First-principles data

With DFT-PBEsol, we obtain for SbSc2Te [R3m] an elastic constant C13 of 52.53 GPa, an elastic constant C33 of 121.5 GPa, an elastic constant C44 of 51.84 GPa, a direction-averaged Drude plasma frequency of 2.900 eV, an intraband plasma frequency ω_p (E ∥ ab) of 3.250 eV and an unscreened plasma frequency along c of 2.024 eV. With DFT-PBEsol, we obtain for BaMg3Se4 [P6_3/mmc] an elastic constant C13 of 33.98 GPa, an elastic constant C33 of 110.8 GPa, an elastic constant C44 of 35.46 GPa, a Poisson's ratio (Voigt–Reuss–Hill average) of 0.257, a longitudinal acoustic velocity (polycrystalline average) of 4.594 km s⁻¹ and a transverse sound velocity v_t of the polycrystalline aggregate of 2.627 km s⁻¹.